Calculated properties

According to HISS, NiPS (space group #14) has a computed band gap of 0.0 eV.